At the HSE06 hybrid DFT level, H interstitial near the m-ZrO2(001)/a-SiO2 interface (d = 6.8 Å from interface 2 into a-SiO2, bonding: 1 O (q = +1), 1 Si (q = -1)) (remark: one site in one model; shallow levels aren't counted; its depth differs with its charge) shows a stable charge with the Fermi level at the VBM of monoclinic ZrO2 of 1 e and a stable charge with the Fermi level at the CBM of monoclinic ZrO2 of -1 e.